crystal & space group & case & method & result \\
\hline
trigonal Ag3Rb12O5 & P321, trigonal & - & r2SCAN+rVV10 & smallest principal plasma frequency ħω_p 0.02 eV; principal plasma energy ratio ħω_p,mid/ħω_p,max 1; fraction of incident solar radiation absorbed by a flat surface 61 %; daylight transmittance at a film thickness of 10 nm 93 %; plasmonic figure of merit −ε′/ε″ at 633 nm 0.00; reflectance at 633 nm 10 % \\
La2Po5O13 & I-4m2 & - & hybrid DFT (HSE06) & calculated minimum direct band gap 3.81 eV; calculated SOC-corrected band gap 2.02 eV; theoretical density 8.71 g cm⁻³; decomposition energy ΔE_d (compound minus competing phases) 150 meV atom⁻¹ \\
rhombohedral ZnCuSe2 & R3m, rhombohedral & wavelength: 633, thickness: 10 & DFT-PBEsol & smallest principal plasma frequency ħω_p 1.79 eV; principal plasma energy ratio ħω_p,mid/ħω_p,max 1; width of the transparency window above the lowest plasmon 0.00 eV; reflectance at 633 nm 19 %; plasmonic figure of merit −ε′/ε″ at 633 nm 0.00; CIE L* 37 \\
In5AsSe6 & C2 & - & r2SCAN+rVV10 & calculated energy band gap 0.97 eV \\
cubic Nb16Ca12Ba3RbO48 & Fm-3, cubic & wavelength: 633, thickness: 10 & r2SCAN, from the optical spectrum & free-carrier plasma energy 4.05 eV \\
tetragonal Re4MoSi3 & I4/mcm, tetragonal & - & DFT-PBEsol & theoretical density 14.21 g cm⁻³; decomposition energy ΔE_d (compound minus competing phases) 149 meV atom⁻¹; N(E_F) 0.73 per eV per atom \\
tetragonal calcium tetraboride & P4/mbm, tetragonal & - & phonons alone in r2SCAN, at 300 K & electronic mean free path ℓ at T = 300 K calculated with r²SCAN 14.0 nm \\
monoclinic WNbCsO6 & Cc, monoclinic & - & r2SCAN, of the electrons alone, at long wavelengths & birefringence Δn 0.080; refractive index (RI) 2.147 \\